First-principles data

Crystal, Symmetry, Case, Theory, Remark, Result
Sr5MgZn2, "Fmmm, orthorhombic", "neutral zinc on the magnesium site, 32 atoms/cell", HISS, -, density of states N(E) averaged over approximately EF ± 0.4 eV 0.913 states/eV per atom
langasite-type Pb3Mn3P2TeO14, -, "neutral tellurium on the lead site, 46 atoms/cell", PBEsol+DMFT, not the ground state, largest lasting magnetic moment of any d shell in the paramagnetic regime 4.844 μB; maximum equal-time d-shell moment 4.860 μB
NaMn3O6, "C2/m, monoclinic", "(010) facet, 12.6 Å thick layer", HSE06, -, theoretical band gap Eg 1.27 eV
Ag2Te2Se, "C2/m, monoclinic", "(100) facet, 10.4 Å thick layer", PBEsol, -, vacuum work function 5.04 eV
Pd2Au, "I4/mmm, tetragonal", "neutral gold on the palladium site, 27-site supercell, μ_Pd at the Pd-rich limit", PBEsol, -, formation energy 0.05 eV
Sr4SSe3, P2/c, -, r2SCAN+D3(BJ)-ATM+SOC, doubtful, electron effective mass m* 0.40 m_0
Mg4Rh2IrAu, "C2/m, monoclinic", -, PBEsol, -, density of states N(E) averaged over approximately EF ± 0.4 eV 0.399 states/eV per atom
Ag2ZnBr4, "P-42m, tetragonal", -, BLYP+U, -, electron effective mass m* 0.31 m_0
K2IrBr6, C2/m, "(001) surface, 5.9 Å film", LDA, -, net spin moment 0.10 μB/atom
In4Ga3Sb7, Imm2, "neutral Sb vacancy (site 7 of 7), 28-atom cell, from the pure elements", MACE-MPA-0 (machine-learned potential), -, formation energy 1.87 eV
KFeO2, I-42d, "Mn substituting for Fe, 1 in 8", r²SCAN, -, substitution energy E_sub -0.51 eV
YMoO3, "Pnma, orthorhombic", "(100) facet, 8.8 Å thick layer", HSE12s, not the ground state, valence band maximum below the vacuum level 3.93 eV
Mg4La2AuAg, "Amm2, orthorhombic", -, r²SCAN, -, density of states N(E) averaged over approximately EF ± 0.2 eV 0.601 states/eV per atom
ordered AlP0.5As0.5, "Pmn21, orthorhombic", "(100) facet, 5.9 Å thick layer", LDA, -, E_vac − E_CBM 4.67 eV
Ti5Ru7, "P-3m1, trigonal", -, LDA, -, density of states N(E) averaged over approximately EF ± 0.4 eV 1.127 states/eV per atom
YZr3N4, "Pm-3m, cubic", -, PBEsol, -, density of states N(E) averaged over approximately EF ± 0.4 eV 0.292 states/eV per atom
BeZnI4, "I222, orthorhombic", "indium atom occupying a zinc lattice site, 1-in-8 replacement", rVV10, -, total spin magnetic moment of the cell 1 μB; maximum atom-resolved spin moment 0.258 μB
ZrSnS4, "Cm, monoclinic", -, HSE06+D3, -, volume 23.6 Å^3/atom
coesite (SiO2), C2/c, "V substituting for Si (site 2 of 2), 1 in 8", r²SCAN, -, total spin magnetic moment of the cell 1 μB; maximum atom-resolved spin moment 0.790 μB
Cr3Si-type Nb3Rh, -, "cobalt atom occupying a niobium lattice site, 1-in-24 replacement", PET-OMat-S (machine-learned potential), -, substitution energy E_sub 0.87 eV
Ti2Pd3, C2/m, "Cd substituting for Ti, 1 in 12", r²SCAN, -, density of states N(E) averaged over approximately EF ± 0.4 eV 0.703 states/eV per atom
SrTiSb2, "R-3m, rhombohedral", "(11-20) facet, 4.1 Å thick layer", r²SCAN, -, avg. NN distance rNN 2.843 Å; film thickness measured between the outermost atomic centers 2.462 Å; shortest interatomic distance d_min 2.688 Å
HfS3 (hafnium trisulfide), "P21/m, monoclinic", "ruthenium atom occupying a sulfur lattice site (site 2 of 3), dopant: Ru, 4.17%", vdW-DF2, -, total spin magnetic moment of the cell 2 μB; maximum atom-resolved spin moment 1.289 μB
Mg3La4, "Cmmm, orthorhombic", "tin atom occupying a magnesium lattice site, 1-in-12 replacement", optB88-vdW, -, density of states N(E) averaged over approximately EF ± 0.4 eV 1.405 states/eV per atom